Calculated properties

[r²SCAN] V7Rh [I4/mmm], -3% biaxial strain in the (001) plane, other dimensions held (remark: doubtful: the average over energy may be far from the value at the Fermi level itself, and can even change the other way): density of states within about 0.2 eV of the Fermi level = 0.784 states/eV per atom
[r²SCAN] alpha-Zn2V2O7 [C2/c] (remark: doubtful): mean electron mass = 2.71 m_e